{"formula": "gaseous MoCpCl(CO)2⁺", "case": "cation of: dicarbonylchloro(cyclopentadienyl)molybdenum", "xc": "ωB97M-V//ωB97X-D3(BJ)", "GS spin multiplicity": 2}
{"formula": "gaseous ReI4", "case": "name: rhenium tetraiodide", "xc": "ωB97M-V//ωB97X-D3(BJ)", "GS spin multiplicity": 4}
{"formula": "gaseous Ni(OH)2", "case": "name: dihydroxonickel", "xc": "ωB97M-V//ωB97X-D3(BJ)", "GS spin multiplicity": 3}
{"formula": "gaseous MoO(SiH2Cl)Cl2", "xc": "ωB97M-V//ωB97X-D3(BJ)", "GS spin multiplicity": 2}
{"formula": "gaseous TiCpCl2⁺", "case": "cation of: dichloro(cyclopentadienyl)titanium", "xc": "ωB97M-V//ωB97X-D3(BJ)", "GS spin multiplicity": 1}
{"formula": "gaseous V(nPr)4", "xc": "ωB97M-V//PBE0-D3(BJ)", "multiplicity of the most stable spin state": 2}
{"formula": "gaseous [VMe4]2", "xc": "ωB97M-V//PBE0-D3(BJ)", "remark": "spin-contaminated; a ground state's spin is unsure", "multiplicity of the most stable spin state": 1}
{"formula": "gaseous Mn(CO)4", "case": "name: tetracarbonylmanganese", "xc": "ωB97M-V//ωB97X-D3(BJ)", "remark": "a ground state's spin is unsure", "GS spin multiplicity": 2}